* Mg3Ti2AlB12 (#183): DFT (r2SCAN) volume 9.0 Å3/atom